First-principles data

AlGaN₄Sc₂ (P3m1), +0.8% (0001) biaxial strain / PBEsol / strain energy: 1.137 meV/atom / mean in-plane normal stress in the tension-positive convention: 1.882 GPa
Al₁₀MoW (P312), +2.25% shear, axes [11-20] and [1-100] / EAM (force field) / strain energy: 0.620 meV/atom / shear stress: 0.528 GPa
GaAlN2 (P4/mmm), -1.6% biaxial strain in the (001) plane / SevenNet-0 (machine-learned potential) / strain energy: 3.376 meV/atom / mean in-plane normal stress in the tension-positive convention: -3.738 GPa
Co₆Ge₆Ti (P6/mmm), (0001) in-plane biaxial strain of -4.5%, no out-of-plane cell relaxation / PBEsol (remark: doubtful) / strain energy: 81.73 meV/atom
high tridymite (silicon dioxide), -0.8% (10-10) biaxial strain / BKS (force field) / strain energy: 1.644 meV/atom / mean in-plane normal stress in the tension-positive convention: -1.923 GPa
Ge₂MgY₂ (P4/mbm), -3% (100) biaxial strain / SevenNet-0 (machine-learned potential) / strain energy: 12.60 meV/atom / mean in-plane normal stress in the tension-positive convention: -3.058 GPa
GeO₄Si (P-42₁m), (001) in-plane biaxial strain of +2.4%, no out-of-plane cell relaxation / PET-OMat-S (machine-learned potential) / strain energy: 12.83 meV/atom / mean in-plane normal stress in the tension-positive convention: 8.931 GPa
dihydrogen monoxide (P4₂nm), ε_[001] = +3.6%, uniaxial / LDA / strain energy: 0.733 meV/atom / tension-positive uniaxial stress: 1.301 GPa